Simulation summary

1. LaIrCoSi2 [#119], neutral Si-on-Co antisite, relative to the pure elements, supercell of 25 atoms: SevenNet-0 (machine-learned potential) defect formation enthalpy ΔHf 0.4 eV